Computed values

Mg2CoRh5B2 (space group P4/mbm) by r²SCAN → bulk modulus B_0 199 GPa